Calculated properties

Mn4N3(100) slab in I4/mmm
functional: r2SCAN
remark: on (100), next to Mn
r2SCAN activation energy for H2 dissociation from the gas phase: 0.535 eV
H2 dissociated-state energy with the fragments next to each other (r2SCAN meta-GGA): -0.04 eV

ScTa2C3(103) slab in Immm
functional: r2SCAN
remark: on (103), next to C and Ta
r2SCAN activation energy for H2 dissociation from the gas phase: 0.41 eV
activation barrier Ea for H2(ads) dissociation calculated with the r2SCAN functional: 0.54 eV
transition-state energy ETS for dissociative adsorption of H2 (r²SCAN): 0.41 eV
H2 dissociated-state energy with the fragments next to each other (r2SCAN meta-GGA): 0.02 eV

D022 TaAl3(112) slab
functional: r2SCAN
remark: on (112), with the saddle 0.82 eV below the gas
r2SCAN activation energy for H2 dissociation from the gas phase: 0 eV

WNi2(110) slab in Immm
functional: r2SCAN
remark: on (110), with the saddle 0.36 eV below the gas
r2SCAN activation energy for H2 dissociation from the gas phase: 0 eV

NaLiAu2Ge2 in Pmn21, (011) surface
functional: r2SCAN
remark: on the Li2AuGe side of (011), next to Ge
r2SCAN activation energy for H2 dissociation from the gas phase: 0.66 eV
activation barrier Ea for H2(ads) dissociation calculated with the r2SCAN functional: 0.76 eV
transition-state energy ETS for dissociative adsorption of H2 (r²SCAN): 0.66 eV
H2 dissociated-state energy with the fragments next to each other (r2SCAN meta-GGA): 0.08 eV

Sc9Mg3O2(10-11) slab in P-3m1
functional: r2SCAN
remark: on the Sc3O side of (10−11), with the saddle 0.15 eV below the gas
r2SCAN activation energy for H2 dissociation from the gas phase: 0 eV

ErCoGe2(010) slab in Cmcm
functional: r2SCAN
remark: on (010), next to Er and Ge
r2SCAN activation energy for H2 dissociation from the gas phase: 0.25 eV
activation barrier Ea for H2(ads) dissociation calculated with the r2SCAN functional: 0.41 eV
transition-state energy ETS for dissociative adsorption of H2 (r²SCAN): 0.25 eV
H2 dissociated-state energy with the fragments next to each other (r2SCAN meta-GGA): -0.28 eV

Sb(SO4)F3 in P212121, (001) surface
functional: r2SCAN
remark: on (001), nearest to O and Sb
r2SCAN activation energy for H2 dissociation from the gas phase: 0.543 eV
transition-state energy ETS for dissociative adsorption of H2 (r²SCAN): 0.54 eV

Cd3ZnS4(010) slab in Pmn2_1
functional: r2SCAN
remark: on (010), nearest to Cd and S
r2SCAN activation energy for H2 dissociation from the gas phase: 0.836 eV
activation barrier Ea for H2(ads) dissociation calculated with the r2SCAN functional: 0.91 eV
transition-state energy ETS for dissociative adsorption of H2 (r²SCAN): 0.84 eV
H2 dissociated-state energy with the fragments next to each other (r2SCAN meta-GGA): 0.48 eV

NaTlBi(001) slab in C2/m
functional: r2SCAN
remark: on (001), next to Bi, Na and Tl
r2SCAN activation energy for H2 dissociation from the gas phase: 1.653 eV
H2 dissociated-state energy with the fragments next to each other (r2SCAN meta-GGA): 1.23 eV
transition-state energy ETS for dissociative adsorption of H2 (r²SCAN): 1.65 eV

KSn3As3(001) slab in Pnma
functional: r2SCAN
remark: on (001), next to K and Sn
r2SCAN activation energy for H2 dissociation from the gas phase: 1.469 eV
transition-state energy ETS for dissociative adsorption of H2 (r²SCAN): 1.47 eV

Sc16O15 in R-3m, (10-14) surface
functional: r2SCAN
remark: on the ScO side of (10−14), nearest to Sc
r2SCAN activation energy for H2 dissociation from the gas phase: 0.069 eV

RhCu6 in R-3m, (11-20) surface
functional: the study of a molecule's splitting in DFT (r²SCAN, on a path from the gas that only a learned potential relaxed)
remark: on (11−20)
r2SCAN activation energy for H2 dissociation from the gas phase: 0 eV

CuIn3Sb2Te2(114) slab in P-4m2
functional: r2SCAN
remark: on (114), nearest to In and Te
r2SCAN activation energy for H2 dissociation from the gas phase: 1.19 eV
transition-state energy ETS for dissociative adsorption of H2 (r²SCAN): 1.19 eV
H2 dissociated-state energy with the fragments next to each other (r2SCAN meta-GGA): 0.70 eV

Y4GeN3 in P63/mmc, (21-30) surface
functional: r2SCAN
remark: on (21−30), with the saddle 0.18 eV below the gas
r2SCAN activation energy for H2 dissociation from the gas phase: 0 eV

long-period superstructure epsilon-Cu3Sn(010) slab
functional: r2SCAN
remark: on (010), next to Cu
r2SCAN activation energy for H2 dissociation from the gas phase: 0.557 eV
H2 dissociated-state energy with the fragments next to each other (r2SCAN meta-GGA): 0.23 eV
transition-state energy ETS for dissociative adsorption of H2 (r²SCAN): 0.56 eV